First-principles data

Compound  Symmetry  System  observed  Functional  Result
paraelectric LiNbO3  -  (0001) biaxial strain, ε = -1.5%  unstrained LiNbO3 (trigonal, R3c): band gap 4.0 eV  WC  computed bandgap 2.45 eV
Cd3Mg3SSe5  P3m1, #156  -  -  DFT-PBEsol  ΔH_f -0.90 eV atom⁻¹